Simulation summary

Compound	Symmetry	Case	Theory	Result
Zr4PtAg	P4/mmm	-	r2SCAN	electronic density of states near the Fermi level (within about 0.4 eV) 0.586 states/eV per atom
PtTa	P4/nmm	-	MS-PBEl	electronic density of states near the Fermi level (within about 0.2 eV) 0.448 states/eV per atom; Fermi velocity averaged over the Fermi surface 5.731 10⁵ m/s
CGeSi	Imm2	+1.5% uniaxial strain along [100]	HSE12	calculated electronic band gap 0.71 eV
CsRbS4Y2	P-6m2	-	PET-OMAD-S (machine-learned potential)	single-crystal elastic constant C44 27.87 GPa; Poisson's ratio from the Hill-averaged bulk and shear moduli 0.239; longitudinal acoustic velocity (polycrystalline average) 4.506 km/s; polycrystalline shear wave velocity 2.638 km/s; elastic-constant Debye temperature TD 290.0 K
Cd2Cl5IMn	Cm	-	r²SCAN+rVV10	density 4.068 g/cm^3; average nearest-neighbor distance ⟨dNN⟩ 2.594 angstrom; a 6.713 angstrom; b 11.45 angstrom; lattice constant c 6.200 angstrom; β angle of the conventional unit cell 90.41 deg
Hg3S3SeTe2Zn3	Cm	-	r²SCAN+D3(BJ)	electron band mass 0.07 m0
Mo3NbTa2	Cmm2	-	PBEsol	formation enthalpy -0.05 eV/atom
F6HgPt	R-3	-	PBEsol	average volume per atom 14.3 A^3/atom